With DFT-PBEsol, we obtain for FeIr3Ta4 (I4/mmm, No. 139) a frequency of the lowest Γ-point optical mode (negative values denote imaginary frequencies) of 91.69 cm^-1.